DFT results

Compound; Space group; Case; Method; Remark; Energy of formation [eV per atom]; measured
tetragonal PrAuAl₃; I4mm, tetragonal; -; TM; -; -0.61; -
cubic WCoSi; F-43m, cubic; -; DFT (r2SCAN); -; -0.02; -
YSc2AlN4; Pmmm; -; optB88-vdW; -; -1.89; -
tetragonal AgSbS₂; P4mm, tetragonal; -; PBEsol+D3; -; -0.25; AgSbS2 (phase not stated): formation enthalpy -103 kJ/mol (298 K, EMF)
hexagonal Cd₄IrAuIn₂; P-6m2, hexagonal; -; vdW-DF-cx; doubtful: it includes the strain energy of another functional's geometry; -0.08; -
tetragonal CaMg₂Ge₂; I4/mmm, tetragonal; -; DFT (r2SCAN); -; -0.48; -
trigonal In₂Al₆Sb₅As₃; P3m1, trigonal; -; rSCAN; doubtful: it includes the strain energy of another functional's geometry; -0.32; -
tetragonal CoNi₂Al₃; P4/mmm, tetragonal; -; DFT (PBEsol); -; -0.66; -
tetragonal Ge₂Mg₂STe₃; P4/mmm, tetragonal; -; DFT (LDA); doubtful: it includes the strain energy of another functional's geometry; -0.53; -
trigonal Pb₂Cd₄SSe₅; P3m1, trigonal; -; r2SCAN+rVV10; -; -0.61; -
tetragonal HfTiCo₂Ge₄; P4mm, tetragonal; -; DFT (r2SCAN); -; -0.40; -
monoclinic Rh₆SnPb; C2/m, monoclinic; C2/m order; DFT (r2SCAN); -; -0.12; -
cubic MgZn₃Te₄; P-43m, cubic; -; hybrid DFT (HSE06); -; -0.71; -
ScBi; P213; -; vdW-DF-cx; doubtful: it includes the strain energy of another functional's geometry; -0.63; -
monoclinic HfO2; P21/c; -; DFT (PBEsol); -; -3.69; formation enthalpy -1145 kJ/mol (monoclinic)
rhombohedral BaAg₄Sb₂; R-3m, rhombohedral; -; hybrid DFT (HSE06); doubtful: it includes the strain energy of another functional's geometry; -0.43; -
WN; P63mc; -; RPA@r2SCAN; -; 0.01; WN (δ, WC-type, P-6m2): formation enthalpy -24.5 kJ/mol (298 K)
rhombohedral Ga₇As₃Bi₄; R3m, rhombohedral; -; DFT (PBEsol); -; -0.04; -
rhombohedral Zn₆Sn; R-3m, rhombohedral; -; DFT (r2SCAN); -; 0.14; -
monoclinic Mg₂Sn₃ZnO₆; Pm, monoclinic; -; r2SCAN+rVV10; -; -1.83; -
tetragonal MgCdZn₂Te₄; I-4m2, tetragonal; -; DFT (PBEsol); -; -0.33; -
tetragonal MnSiAl₂; I4/mmm, tetragonal; -; RPA@PBEsol; doubtful: it includes the strain energy of another functional's geometry; -0.08; -
tetragonal Zr₆RuRh; I4/mmm, tetragonal; -; DFT (PBEsol); -; -0.35; -
orthorhombic LaRuIrAsP; C222₁, orthorhombic; -; hybrid DFT (HSE06); doubtful: it includes the strain energy of another functional's geometry; -1.08; -